Computed values

Within r2SCAN+rVV10, HgReCl6 (R3) is found to have a magnetization M of 0.00 μB/atom.
orthorhombic NaCrCl3 (Pnma, No. 62) was studied in r2SCAN+rVV10, where its magnetization M equals 0.80 μB/atom.
tetragonal Rb3MnBr5 (I4/mcm, No. 140) was studied in r2SCAN+U+rVV10 (remark: the magnetic order is undecided), where its magnetization M equals 0.00 μB/atom.
dittmarite-type KNiPO4·H2O was studied in r2SCAN meta-GGA, where its magnetization M equals 0.00 μB/atom.
Within r2SCAN+D4, rhombohedral germanium phosphide (R3m, No. 160) is found to have a magnetization M of 0.00 μB/atom.
Within r2SCAN meta-GGA, hexagonal Fe5Sb4 (P63/mmc, No. 194) is found to have a magnetization M of 1.42 μB/atom.
hexagonal LuNi2Al3 (P6/mmm, No. 191) was studied in DFT (PBE), where its magnetization M equals 0.00 μB/atom.
Within r2SCAN meta-GGA, orthorhombic Na2GeP2 (Ibam, No. 72) is found to have a magnetization M of 0.00 μB/atom.